Simulation summary

Task: estimate the hybrid DFT (HSE06) result for a nearest-neighbor C_{N}–O_{N} pair in c-BN (charge +1, spin 1/2, about C1 symmetry, nucleus: B with 1 C at 1.53 Å, 2 N at 1.53 to 1.54 Å and 1 O at 1.67 Å, 1.53 Å from the atom with the most spin) (remark: in a test radical the isotropic part was over 25% off the all-electron value).
Answer: isotropic hyperfine parameter a for ¹¹B -15.5 MHz and axial part b of the boron-11 hyperfine tensor (where A∥ = a + 2b) 1.89 MHz

Task: estimate the r2SCAN on HSE06 geometries result for a nearest-neighbor B_{Si}–Zr_{Si} pair in alpha-quartz SiO2 (charge 0, spin 1/2, about C1 symmetry, nucleus: B with 4 O at 1.40 to 1.49 Å, part of the defect, 1.48 Å from the atom with the most spin) (remark: in a test radical the isotropic part was over 25% off the all-electron value).
Answer: isotropic hyperfine parameter a for ¹¹B -22.1 MHz and axial part b of the boron-11 hyperfine tensor (where A∥ = a + 2b) -2.66 MHz